Computed values

According to RPBE, a single Pd adatom on Cu(111) (remark: the same calculation in r2SCAN+rVV10 missed its lab check on barriers) has a hopping diffusion barrier in the easiest direction of 0.039 eV.
According to PBEsol, a tantalum adatom on tungsten (110) (remark: the same calculation in r2SCAN+rVV10 missed its lab check on barriers) has a hopping diffusion barrier in the easiest direction of 0.750 eV.
According to PBEsol, a molybdenum adatom on gold (100) (remark: the same calculation in r2SCAN+rVV10 missed its lab check on barriers; the adatom is metastable, as it's lower once it enters or rearranges the surface; functionals disagree on its spin) has a hopping diffusion barrier in the easiest direction of 1.024 eV and a barrier for exchange with a surface atom of 0.126 eV.
According to RPBE, a single Ru adatom on one layer of pseudomorphic Pt on Ru(0001) (remark: not checked against measurements; the added element's arrangement is assumed) has a hopping diffusion barrier in the easiest direction of 0.134 eV.
According to PBEsol, an individual Cu adatom on Ta(110) at +1.5% (tensile) in-plane biaxial strain (remark: not checked against measurements) has a hopping diffusion barrier in the easiest direction of 0.351 eV.
According to r2SCAN+rVV10, a single Cu atom adsorbed on Si(111) with a monolayer of Cl (one atop each top-layer Si atom) (remark: this method missed its lab check on barriers; may depend on the cell and k-mesh) has a hopping diffusion barrier in the easiest direction of 0.068 eV.
At the r2SCAN+rVV10 level, a hafnium adatom on molybdenum (110) (remark: this method missed its lab check on barriers) shows a hopping diffusion barrier in the easiest direction of 0.357 eV.
At the RPBE level, an individual aluminum atom adsorbed on TiN(111) with a full oxygen adlayer continuing the nitrogen sublattice (remark: the same calculation in r2SCAN+rVV10 missed its lab check on barriers; an idealized termination) shows a hopping diffusion barrier in the easiest direction of 0.412 eV.
At the RPBE level, a single Mo adatom on Rh(111) with a quarter monolayer of O (remark: not checked against measurements; a lower site may have been missed; the adatom is metastable, as it's lower once it enters or rearranges the surface; it may sink or react before it hops; the added element's arrangement is assumed) shows a hopping diffusion barrier in the easiest direction of 0.257 eV and a hopping diffusion barrier in the second easiest direction of 0.257 eV.
According to r2SCAN+rVV10, a single Au atom adsorbed on graphene (remark: this method missed its lab check on barriers) has a hopping diffusion barrier in the easiest direction of 0.028 eV.
According to r2SCAN+rVV10, a molybdenum adatom on aluminum (111) (remark: this method missed its lab check on barriers; functionals disagree on its spin) has a hopping diffusion barrier in the easiest direction of 0.107 eV.
At the PBEsol level, a chlorine adatom on silver (111) (remark: the same calculation in r2SCAN+rVV10 missed its lab check on barriers) shows a hopping diffusion barrier in the easiest direction of 0.081 eV.
According to PBEsol, an isolated Ir adatom on Ir(111) with 0.25 ML of Cu substituted into the surface layer (remark: not checked against measurements; the added element's arrangement is assumed) has a hopping diffusion barrier in the easiest direction of 0.932 eV and a barrier for exchange with a surface atom of 1.538 eV.
At the r2SCAN+rVV10 level, a copper adatom on nickel (100) (remark: this method missed its lab check on barriers) shows a hopping diffusion barrier in the easiest direction of 0.582 eV.
According to RPBE, a single Ru adatom on θ-TaN(0001), with a full layer of NH in the places of the next N (remark: the same calculation in r2SCAN+rVV10 missed its lab check on barriers; the adatom is metastable, as it's lower once it enters or rearranges the surface; it may sink or react before it hops; it has partly or wholly broken a bond of the surface; an idealized termination) has a hopping diffusion barrier in the easiest direction of 0.907 eV.
According to rev-vdW-DF2, a lone gold adatom on otherwise adsorbate-free β-Mo2N(001) (remark: the same calculation in r2SCAN+rVV10 missed its lab check on barriers) has a hopping diffusion barrier in the easiest direction of 0.932 eV and a hopping diffusion barrier in the second easiest direction of 0.985 eV.